Computed values

r2SCAN gives the lanthanum bismuth tungsten oxide LaBiW2O9 (C2/c, no. 15) a calculated density of 6.41 g/cm3, an E_hull (compound itself excluded from the hull) of 36 meV per atom and an E_coh of 6.15 eV/atom. r2SCAN gives the titanium niobium mercury boride TiNbHgB3 (P-3m1, no. 164) a calculated density of 8.92 g/cm3, an E_hull (compound itself excluded from the hull) of 110 meV per atom, an E_coh of 5.76 eV/atom and a density of states at the Fermi energy of 0.36 per eV per atom. r2SCAN gives ordered Ga0.5Al0.5Te (C2/c, no. 15) a calculated density of 4.39 g/cm3, an E_hull (compound itself excluded from the hull) of 143 meV per atom and an E_coh of 3.07 eV/atom. r2SCAN+D4 gives GeSeS (C2/c, no. 15) a calculated density of 3.89 g/cm3 and an E_hull (compound itself excluded from the hull) of 6 meV per atom. When GeSeS (α) is measured, the density is 4 g/cm³. r2SCAN gives CaTi(BO3)2 (R-3, no. 148) a calculated density of 3.27 g/cm3, an E_hull (compound itself excluded from the hull) of 7 meV per atom and an E_coh of 6.66 eV/atom. r2SCAN+rVV10 predicts that the barium zirconium sulfide Ba3Zr2S7 (C2/m, no. 12) has a calculated density of 4.27 g/cm3, an E_hull (compound itself excluded from the hull) of 8 meV per atom and an E_coh of 5.55 eV/atom. r2SCAN+U+rVV10 gives Ni2V4MoO15 (P-1) a calculated density of 4.44 g/cm3 and an E_hull (compound itself excluded from the hull) of 47 meV per atom. r2SCAN predicts that Pd5PtSnSi2 (Pm) has a calculated density of 10.94 g/cm3, an E_hull (compound itself excluded from the hull) of 18 meV per atom, an E_coh of 4.96 eV/atom and a density of states at the Fermi energy of 0.19 per eV per atom.